DFT results

1. WFePt2 (space group I4/mmm), (100) surface, 7.5 Å film: DFT (PBEsol) density of states within about 0.2 eV of the Fermi level 0.768 states/eV per atom, spin polarisation near the Fermi level -30.15 %, largest spin moment on one atom 2.601 μB
2. trigonal Co5Pd3 (space group P3m1, no. 156), (11-20)-oriented surface, 5.2 Å thick: DFT (PBEsol) density of states within about 0.2 eV of the Fermi level 1.104 states/eV per atom, spin polarisation near the Fermi level -73.22 %, largest spin moment on one atom 1.995 μB
3. trigonal RhCoNiAl3 (space group P3m1, no. 156): optB88-vdW density of states within about 0.2 eV of the Fermi level 0.697 states/eV per atom, largest spin moment on one atom 0.000 μB
4. tetragonal BaIr2Sn2 (space group P4/nmm, no. 129), (100)-oriented surface, 6.8 Å thick: TASK density of states within about 0.2 eV of the Fermi level 0.420 states/eV per atom
5. monoclinic RhPt8Pd2 (space group C2/m, no. 12), (100)-oriented surface, 6.8 Å thick: DFT (PBEsol) density of states within about 0.2 eV of the Fermi level 1.725 states/eV per atom
6. monoclinic Ba4TeI4 (space group C2/m, no. 12), (010)-oriented surface, 4.9 Å thick: DFT (r2SCAN) density of states within about 0.2 eV of the Fermi level 0.507 states/eV per atom
7. tetragonal IrPt8 (space group I4/mmm, no. 139), (110)-oriented surface, 11.7 Å thick: r2SCAN+SOC density of states within about 0.2 eV of the Fermi level 1.564 states/eV per atom
8. Ti3Co2Cu (space group P-3m1), (10-10) surface, 14.5 Å film: DFT (LDA) density of states within about 0.2 eV of the Fermi level 1.117 states/eV per atom, largest spin moment on one atom 0.000 μB
9. CaScCu2Ga2 (space group P-3m1), (11-20) surface, 4.3 Å film: vdW-DF density of states within about 0.2 eV of the Fermi level 0.618 states/eV per atom
10. cubic MgPd2Ga (space group Fm-3m, no. 225), (110)-oriented surface, 4.4 Å thick: DFT (LDA) density of states within about 0.2 eV of the Fermi level 0.488 states/eV per atom
11. Rh3Sn4, (100) film, about 12 Å thick, with Co for the outermost Rh: DFT (r2SCAN) density of states within about 0.2 eV of the Fermi level 0.555 states/eV per atom, spin polarisation near the Fermi level -13.74 %, largest spin moment on one atom 1.928 μB
12. orthorhombic Ca2LaIr (space group Pnma, no. 62), (010)-oriented surface, 9.6 Å thick: hybrid DFT (HSE06) density of states within about 0.2 eV of the Fermi level 0.678 states/eV per atom
13. monoclinic pentamagnesium digallide (space group C2/c, no. 15), (001)-oriented surface, 9.1 Å thick: DFT (LDA) density of states within about 0.2 eV of the Fermi level 0.372 states/eV per atom
14. monoclinic Rh4CoNi5 (space group C2/m, no. 12), (100)-oriented surface, 12.8 Å thick: r2SCAN+rVV10 density of states within about 0.2 eV of the Fermi level 0.898 states/eV per atom, spin polarisation near the Fermi level -60.39 %, largest spin moment on one atom 2.218 μB
15. SrCaAg (space group I4mm), (110) surface, 10.7 Å film: DFT (r2SCAN) density of states within about 0.2 eV of the Fermi level 0.879 states/eV per atom
16. RuRhZnSn (space group F-43m): DFT (LDA) density of states within about 0.2 eV of the Fermi level 0.310 states/eV per atom, mean Fermi velocity 7.317 10⁵ m/s
17. orthorhombic platinum silicide (space group Pnma, no. 62): DFT (r2SCAN) density of states within about 0.2 eV of the Fermi level 0.229 states/eV per atom
18. ScIrAl2, (001)-oriented film, ~14 Å thick, indexed on the ordered crystal's axes, outermost Al replaced by Ga: OFR2 density of states within about 0.2 eV of the Fermi level 0.542 states/eV per atom
19. Mg5Zn4 (space group I4/mmm): BEEF-vdW density of states within about 0.2 eV of the Fermi level 0.375 states/eV per atom
20. tetragonal Ta4NiP (space group P4/mcc, no. 124), (101)-oriented surface, 7.6 Å thick: DFT (PBEsol) density of states within about 0.2 eV of the Fermi level 0.928 states/eV per atom
21. Au3Sn2 (space group Fdd2), (010) surface, 7.0 Å film: TM (remark: doubtful) density of states within about 0.2 eV of the Fermi level 0.471 states/eV per atom
22. tetragonal Ti2MoGe2 (space group P4/mbm, no. 127): hybrid DFT (HSE06) density of states within about 0.2 eV of the Fermi level 0.265 states/eV per atom
23. tetragonal HfZrAg2 (space group P4mm, no. 99), (110)-oriented surface, 4.8 Å thick: hybrid DFT (HSE06) density of states within about 0.2 eV of the Fermi level 0.881 states/eV per atom
24. trigonal ScPd2In2 (space group P-3m1, no. 164), (10-10)-oriented surface, 11.8 Å thick: DFT (PBEsol) density of states within about 0.2 eV of the Fermi level 0.555 states/eV per atom